- GaB2NSb2 (P3m1): HSE calculated band gap 0.00 eV
- B2Ga2P3Sb (R3m, no. 160), in the Al2B2P3Sb lattice: GGA-PBEsol lowest optical phonon at the zone centre (negative if imaginary) 68.34 cm⁻¹